IrZr (Pnma, orthorhombic) by PBEsol → ρ 13.12 g/cm^3, decomposition energy ΔE_d (compound minus competing phases) 6 meV atom⁻¹, total DOS at the Fermi energy 0.56 per eV per atom
Ga3BSe6 (P31m) by r²SCAN+rVV10 → ρ 4.67 g/cm^3, decomposition energy ΔE_d (compound minus competing phases) 81 meV atom⁻¹, atomization energy per atom 3.63 eV per atom
Hf2CaN3 (P-3m1, trigonal) by r²SCAN+rVV10 → ρ 9.84 g/cm^3, decomposition energy ΔE_d (compound minus competing phases) -10 meV atom⁻¹, atomization energy per atom 6.97 eV per atom, total DOS at the Fermi energy 0.17 per eV per atom
ReV2B2 (Pmmn, orthorhombic) by r2SCAN → ρ 10.17 g/cm^3, decomposition energy ΔE_d (compound minus competing phases) 23 meV atom⁻¹, atomization energy per atom 6.54 eV per atom, total DOS at the Fermi energy 0.46 per eV per atom
CoFe5HfSc2 (P-3m1, trigonal) by r2SCAN → ρ 7.75 g/cm^3, decomposition energy ΔE_d (compound minus competing phases) 12 meV atom⁻¹, atomization energy per atom 4.96 eV per atom, total DOS at the Fermi energy 0.42 per eV per atom
Sn4GeO5 (P4/n, tetragonal) by r2SCAN → ρ 6.05 g/cm^3, decomposition energy ΔE_d (compound minus competing phases) 96 meV atom⁻¹, atomization energy per atom 4.38 eV per atom
Si5O25As6 (R-3, rhombohedral) by r²SCAN+rVV10 → ρ 3.52 g/cm^3, decomposition energy ΔE_d (compound minus competing phases) 42 meV atom⁻¹, atomization energy per atom 5.09 eV per atom
CaHf6WO16 (P1), no spin by r2SCAN → ρ 9.02 g/cm^3, atomization energy per atom 7.42 eV per atom
Ba5P3 (Cmcm, orthorhombic) by r²SCAN+rVV10 → ρ 3.45 g/cm^3, decomposition energy ΔE_d (compound minus competing phases) 115 meV atom⁻¹, atomization energy per atom 3.80 eV per atom, total DOS at the Fermi energy 0.27 per eV per atom
PtPdSe2 (P4_2/m, tetragonal) by r²SCAN+rVV10 → ρ 9.70 g/cm^3, decomposition energy ΔE_d (compound minus competing phases) 16 meV atom⁻¹, atomization energy per atom 4.36 eV per atom, total DOS at the Fermi energy 0.02 per eV per atom
NaLiY14Si16 (Pmm2) by r2SCAN → ρ 4.12 g/cm^3, decomposition energy ΔE_d (compound minus competing phases) 21 meV atom⁻¹, atomization energy per atom 5.01 eV per atom, total DOS at the Fermi energy 0.45 per eV per atom
Cu5TlO3 (P-3m1, trigonal) by r²SCAN+U+rVV10 → ρ 6.91 g/cm^3